NaNiRuF6 [C2/m] by r2SCAN+U => first-neighbor distance r(Ni–F) 1.97 Å, first-neighbor distance r(Ru–F) 1.97 Å, first-neighbor distance r(Na–F) 2.37 Å
Ir2CuSn [Fm-3m] by r2SCAN meta-GGA => first-neighbor distance r(Ir–Cu) 2.68 Å, first-neighbor distance r(Ir–Sn) 2.68 Å
Cm2O2S [P-3m1] by r2SCAN meta-GGA => Cm–O nearest-neighbor distance 2.34 Å, Cm–S nearest-neighbor distance 2.94 Å
YCu4P3 [P4/nmm] by r2SCAN meta-GGA => smallest phosphorus–phosphorus separation d_min 2.22 Å, first-neighbor distance r(Cu–P) 2.35 Å, first-neighbor distance r(Y–P) 2.97 Å